RPBE//rev-vdW-DF2 predicts that the reaction 9 MoO2Br2(g) + 13 SiCl4(g) + 26 H2(g) → Mo3Si(s) + 6 MoOBr3(g) + 12 SiO(g) + 52 HCl(g) (remark: this method missed its lab check, putting depositions too far uphill) has an electronic energy change of the reaction, ΔE of 53.18 eV, a Gibbs free energy of reaction at 200 °C and 1 bar partial pressure of each gas of 34.78 eV, a Gibbs free energy of reaction at 300 °C and 1 bar partial pressure of each gas of 31.02 eV and a Gibbs free energy of reaction at 400 °C and 1 bar partial pressure of each gas of 27.30 eV. r²SCAN gives brittle cleavage parallel to the (10-11) crystallographic plane of aluminium nitride (AlN) (#186) (wurtzite, cleaved between planes 0.39 Å apart, Al-terminated on both faces) an energy per unit area to pull the two half-crystals rigidly apart by 0.15 Å of 0.237 J m-2, an energy per unit area to pull the two half-crystals rigidly apart by 0.3 Å of 0.811 J m-2, an energy per unit area to pull the two half-crystals rigidly apart by 0.45 Å of 1.566 J m-2, an energy per unit area to pull the two half-crystals rigidly apart by 0.6 Å of 2.398 J m-2, an energy per unit area to pull the two half-crystals rigidly apart by 0.8 Å of 3.516 J m-2 and an energy per unit area to pull the two half-crystals rigidly apart by 1.05 Å of 4.804 J m-2. r2SCAN + Kubo-Greenwood on PBEsol geometries predicts that randomly distributed substitutional Nb on Al sites in aluminium (Al) (#225) (defect-to-lattice-site ratio 5.8:100, frozen ions, orientationally averaged) has a residual resistivity ρ_0 of 43.3 uOhm cm and a residual electrical resistivity normalized by defect concentration of 7.5 μΩ cm per % of sites. ωB97M-V without VV10//ωB97X-D3(BJ) predicts that gaseous Y(NH2)(NEtMe)2 (name: amidobis(ethylmethylamido)yttrium) (remark: not checked against measurements) has an average static electronic dipole polarizability of 21.9 Å³. LDA predicts that Pbcn-phase HfO2 with Ba and Nb substituting 6.25% and 12.5% of the cations, respectively (fully relaxed, single Hf26Nb4Ba2O64 SQS) (remark: not checked against measurements) has a computed E_g (counting any defect levels) of 3.09 eV. GGA-PBEsol predicts that wurtzite GaN with 4.17% Ca and 4.17% Ge on the cation sublattice (fully relaxed, single Ga44Ca2Ge2N48 SQS) (remark: not checked against measurements) has a k_t² of 1.7 %. rev-vdW-DF2 predicts that the band of the S-H stretch of SH bonded to Ge (one mode per cell) at the reacting site before the step S-H* + SiMe3(NMe2) → S-SiMe3* + HNMe2 on fully passivated Ge(100)-2×1 with one SH on each dimer atom along one side of the row and one H on each along the other (1.3 nm² supercell) has an ω_harm of 2540 cm^-1. BEEF-vdW + harmonic transition-state theory on rescaled rev-vdW-DF2 geometries and vibrations gives upward diffusion of subsurface nitrogen at the Ni/Si-terminated (010) facet of NiSi (b < a < c setting, N coverage 1.7 nm⁻², lowest-energy site ≤ 2.15 Å deep → lowest-energy surface site) (remark: not checked against measurements; a host atom moved far off its site; metastable, as a structure with a displaced host atom lies lower; a whole plane shifted sideways, so it may depend on the slab's size) a log10 of the rate coefficient in 1/s at 200 °C of 12.1, a log10 of the rate coefficient in 1/s at 300 °C of 12.3 and a log10 of the rate coefficient in 1/s at 400 °C of 12.4. DD-PBE0 on HSE06 geometries gives silicon-site niobium in 4H-carborundum (4H polytype, charge 0, spin 1/2, on the quasi-cubic site of Si, about C1 symmetry, nucleus: Si with 4 C at 1.86 to 1.91 Å, 3.02 Å from the atom with the most spin) (remark: not fully relaxed; the isotropic part lacks core polarization) a ²⁹Si isotropic hf coupling (A_xx + A_yy + A_zz)/3 of -43.1 MHz and an anisotropic HF interaction constant b for ²⁹Si (defined by A∥ = a + 2b) of -1.28 MHz. CCSD(T)//ωB97X-D3(BJ) gives electron-impact dissociative attachment of SeH(NiPr2) gas forming Se(NiPr2) and H⁻ (remark: not checked against measurements) a thermochemical threshold at 0 K of 1.89 eV. r2SCAN on HSE06 geometries predicts that yttrium-site antimony in bixbyite yttrium(III) oxide (charge +1, spin 1/2, on the Y site with 6 O at a mean 2.28 Å, about C3 symmetry, nucleus: O with 1 Sb at 2.22 Å and 3 Y at 2.29 to 2.35 Å, 2.22 Å from the atom with the most spin, mean of 3 alike) (remark: this charge is never the stable one) has a ¹⁷O quadrupolar coupling constant C_Q of -4.01 MHz and a spin-up minus spin-down electron count in the atom's Voronoi cell of 0.117 electrons. r2SCAN+rVV10 predicts that BCl3 adsorbed on bare RuO2(110) (coverage 0.85 per nm², intact) (remark: the slab's magnetism is unchecked; the slab's magnetism is probably much exaggerated; at best metastable, as a reacted form is lower in r2SCAN+rVV10) has a shortest Cl-Ru bond length between adsorbate and surface of 2.42 Å, a shortest B-O bond length between adsorbate and surface of 1.48 Å and a largest Δr(B–Cl) upon adsorption of 0.189 Å. B3LYP-D4/C-PCM predicts that the second reaction intermediate (IM2) in the aqueous-phase Ga–P scission of the GaP model cluster Ga(OH)2(H2O)-PH2 by H3PO4 (2 further explicit waters, etchant at 1 mol/L, a path on which the metal first binds the new group; at this point: with the bond whole and a new group other than water on the metal) has a Ga–P_LG distance (LG: leaving group) of 2.660 Å. HSE06 on r2SCAN geometries predicts that an In atom (neighbours O at 2.09, 2.10, 2.23 and 2.31 Å; nearest metal In at 3.10 Å; 1.72 Å from the defect) with the most spin in its sphere at an O vacancy holding one H (charge 0; as H on metal; the missing O was bonded to 2 In and 1 Ga; nearest metals In at 1.7 Å, In at 2.1 Å, Ga at 2.9 Å, Zn at 3.0 Å and Ga at 3.1 Å) in low-density amorphous InGaZnO4 (5.53 g/cm³) (remark: a learned potential made the glass; it may ionize in a larger cell; this form is never the stable one in HSE06) has a local s spin magnetization inside the PAW sphere of 0.165 electrons, a p-orbital spin population in the atom's PAW sphere of 0.088 electrons and a d spin density integrated over the atom's PAW sphere of 0.008 electrons. optB88-vdW//rev-vdW-DF2 gives the reaction RhCp(CO)2* → Rh(CO)2* + (Cp)* on Rh(100) (remark: the same calculation in rev-vdW-DF2 missed its lab check) a transition-state energy referenced to the vapour-phase reactant of -3.80 eV. HSE06 at r2SCAN's lattice gives indium-site tin neighboring phosphorus-site oxygen in ZB indium monophosphide (trigonal C_3v center, charge q = 0) a mean bond length d_O–In from the defect O to its 3 nearest In atoms (64-atom host supercell, 1×1×1 k-mesh) of 2.175 Å.